DFT results

amorphous In-Ga-O with In:Ga = 3:1, O atom (bonded to 3 In; 3.38 Å from the defect) at an O vacancy (charge +2; the missing O was bonded to 4 In; nearest metals In at 2.4 Å, In at 2.5 Å, In at 2.6 Å, In at 3.1 Å and In at 3.2 Å) | LAK on r2SCAN geometries (remark: such values missed their lab check; a learned potential made the glass; includes a lasting rearrangement of the glass) | ¹⁷O QCC (C_Q) 4.78 MHz